Calculated properties

formula  symmetry  theory  remark  energy of mixing from Cs2SnI6 and Rb2SnI6 in the Fm-3m structure [meV/atom]
CsRbSnI6  F-43m, no. 216  DFT (LDA)  doubtful: the cell and its end members may not have kept one structure  0.025